DFT results

hydroxylated (-111) surface of monoclinic ZrO2 with 4.5 bridging OH groups per nm², surface O atom (bonded to 2 H and Zr; donating an H bond to N; 0.7 Å above the adsorbate-free surface's top heavy atom) beside reacted benzotriazole (split into C6H4N3 (on Zr) and H (on O)), coverage 0.75 per nm²
functional: r²SCAN on r²SCAN+rVV10 geometries
remark: other products may be lower
atoms-in-molecules (AIM) charge on O in the ground state: -1.34 e
atoms-in-molecules (AIM) charge on O with the core vacancy present and its charge counted: -0.87 e

m-HfO2, nearest-neighbor Sn_{Hf}–O_{i} pair, charge 0, on the O site with 3 Hf at 2.04 to 2.14 Å
functional: r²SCAN
Bader partial charge q on one oxygen atom lying 1.2 Å from the defect center: -0.71 e
Bader partial charge q on one oxygen atom lying 1.4 Å from the defect center: -0.71 e
Bader partial charge q on one oxygen atom lying 2.0 Å from the defect center: -1.34 e
O Bader charge averaged over 2 atoms located 2.1 Å from the center of the defect: -1.31 e
Bader partial charge q on one hafnium atom lying 2.5 Å from the defect center: 2.66 e
Bader partial charge q on one hafnium atom lying 2.6 Å from the defect center: 2.65 e

SiO2(101) (α-cristobalite, single SiOH: 4.9 nm⁻²), surface O atom (bonded to H and Si, and to Al of the adsorbate; donating an H bond to O; level with the adsorbate-free surface's top heavy atom) beside intact adsorbed Al(OMe)3, coverage 0.61 per nm²
functional: r²SCAN on r²SCAN+rVV10 geometries
atoms-in-molecules (AIM) charge on O in the ground state: -1.54 e
atoms-in-molecules (AIM) charge on O with the core vacancy present and its charge counted: -0.95 e

sapphire (Al2O3), nearest-neighbor C_{Al}–Vac_{Al} pair, charge -2, atom: O with 1 C at 1.29 Å and 2 Al at 1.97 to 2.01 Å, 1.3 Å from the defect
functional: r²SCAN
QTAIM atomic charge of O in the ground state: -1.38 e
change in O Bader charge relative to the perfect crystal: 0.29 e

c-In2O3, point defect Hg_{In}, charge +1, on the In site with 6 O at 2.13 to 2.23 Å
functional: r²SCAN
O Bader charge averaged over 2 atoms located 2.0 Å from the center of the defect: -1.05 e
O Bader charge averaged over 2 atoms located 2.1 Å from the center of the defect: -1.08 e
O Bader charge averaged over 2 atoms located 2.5 Å from the center of the defect: -1.25 e
In Bader charge averaged over 2 atoms located 3.4 Å from the center of the defect: 1.93 e
In Bader charge averaged over 4 atoms located 3.5 Å from the center of the defect: 1.94 e
In Bader charge averaged over 3 atoms located 3.8 Å from the center of the defect: 1.94 e

tetragonal rutile O2Sn, nearest-neighbor N_{O}–H_{i} pair, charge 0
functional: r²SCAN
O Bader charge averaged over 2 atoms located 3.5 Å from the center of the defect: -1.29 e

hydroxylated β-Ga2O3(010) at a terminal OH coverage of 5.8 nm⁻² and a bridging OH coverage of 5.8 nm⁻², surface O atom (bonded to Ga, and to Si of the adsorbate; accepting 2 H bonds from O; 0.5 Å below the adsorbate-free surface's top heavy atom) beside the adsorbed product of the step O-H* + SiMe3(NMe2) → O-SiMe3* + HNMe2, coverage 0.73 per nm²
functional: r²SCAN on r²SCAN+rVV10 geometries
remark: the product may have lower forms
atoms-in-molecules (AIM) charge on O in the ground state: -1.50 e
atoms-in-molecules (AIM) charge on O with the core vacancy present and its charge counted: -0.88 e

amorphous InGaZnO4 with 6.9 OH per nm², O atom (bonded to O and Ga of the surface) of adsorbed atomic O, coverage 0.86 per nm²
functional: r²SCAN on r²SCAN+rVV10 geometries
remark: one small patch, and a learned potential made the glass; the surface is metastable, as it has a lower form; a bond of the surface opens; less sure, as electrons probably drifted into a level that the hole pulls down
atoms-in-molecules (AIM) charge on O with the core vacancy present and its charge counted: -0.35 e
Bader electron gain ΔN of the adsorbate in response to core ionization (overestimates the transferred charge): 0.71

anatase TiO2 (space group I41/amd), Al on Ti's site next to interstitial H, charge 0, atom: O with 2 Ti at 1.90 to 1.91 Å and 1 Al at 1.91 Å, 1.9 Å from the defect
functional: r²SCAN
QTAIM atomic charge of O in the ground state: -1.26 e
change in O Bader charge relative to the perfect crystal: -0.10 e

bare hexagonal La2O3(0001), surface O atom (bonded to 6 La; 1.9 Å below the adsorbate-free surface's top heavy atom) beside the adsorbed product of the step Hf(NMe2)4 → Hf(NMe2)3* + NMe2*, coverage 0.83 per nm²
functional: r²SCAN on r²SCAN+rVV10 geometries
remark: the product may have lower forms
atoms-in-molecules (AIM) charge on O in the ground state: -1.44 e

zinc oxide (ZnO), nearest-neighbor Si_{Zn}–Vac_{Zn} pair, charge 0, atom: O with 1 Si at 1.67 Å and 3 Zn at 2.10 to 2.19 Å, 1.7 Å from the defect
functional: r²SCAN
QTAIM atomic charge of O in the ground state: -1.49 e
change in O Bader charge relative to the perfect crystal: -0.22 e

clean GaN(10-10), O atom (in Cl2MoO2; bonded to Mo, and to Ga of the surface) of reacted MoO2Cl2 (split into ClMoO2 (on Ga and N) and Cl (on Ga)), coverage 1.01 per nm²
functional: r²SCAN on r²SCAN+rVV10 geometries
remark: other products may be lower
atoms-in-molecules (AIM) charge on O in the ground state: -1.00 e

clean (111) surface of rhodium, O atom (bonded to Ru, and to 3 Rh of the surface) of intact adsorbed RuO4, coverage 1.01 per nm²
functional: r²SCAN on r²SCAN+rVV10 geometries
remark: partly dissociated, with a bond stretched by over 18%; at best metastable, as a reacted form is lower
atoms-in-molecules (AIM) charge on O in the ground state: -0.83 e
atoms-in-molecules (AIM) charge on O with the core vacancy present and its charge counted: -0.67 e
Bader electron gain ΔN of the adsorbate in response to core ionization (overestimates the transferred charge): 0.88

HfZrO4 (space group Pc), interstitial H next to interstitial O, polar orthorhombic phase, Hf and Zr in alternate (001) planes, charge -3, atom: O with 3 Zr at 2.06 to 2.83 Å, 1 Hf at 2.08 Å and 5 O at 2.31 to 2.61 Å, part of the defect
functional: r²SCAN
QTAIM atomic charge of O in the ground state: -1.25 e